{"formula": "SnHfMg₄O₈", "sg": "F4̄3m", "case": "substitutional Bi on the Sn site (BiSn), sublattice concentration 1/4", "xc": "HISS", "remark": "doubtful", "computed widest gap near the Fermi level [eV]": 1.999}
{"formula": "V₂CaO₆", "sg": "C2/m", "case": "substitutional Nb on the vanadium site (Nb_{V}), sublattice concentration 1/6", "xc": "DD-PBE0", "computed widest gap near the Fermi level [eV]": 5.508, "computed gap between filled and empty levels [eV]": 5.508}
{"formula": "MoO₂Cl₂", "case": "atomically thin sheet", "xc": "HSE06", "computed widest gap near the Fermi level [eV]": 3.652, "computed gap between filled and empty levels [eV]": 3.652}
{"formula": "Hf₃SiO₈", "sg": "P4̄3m", "case": "neutral O-site vacancy (VO) (3-fold site), simulation box of 48 atoms", "xc": "r2SCANh", "computed widest gap near the Fermi level [eV]": 2.927, "computed gap between filled and empty levels [eV]": 2.613}